crystal, symmetry, system, method, ionization potential [eV]
In3N2P(100), #44, slab thickness = 5.6 Å, HISS, 5.87
Pt2AgTe3, P-3m1, "(0001) surface, 5.2 Å film", r2SCAN meta-GGA, 4.78
Ta3O7F, Cmmm, "(010) surface, 5.3 Å film", DFT (PBEsol), 5.90
Ag2PdF4(010), #14, slab thickness = 13.1 Å, r2SCAN meta-GGA, 6.10